First-principles data

1. Ag2GeMgS4 (No. 111): r²SCAN calculated lowest direct band-gap energy E_dir 1.025 eV